1. Sr2Ga3Ge (Pmm2): PBEsol lowest zone-center optical phonon frequency (negative if imaginary) 44.56 cm⁻¹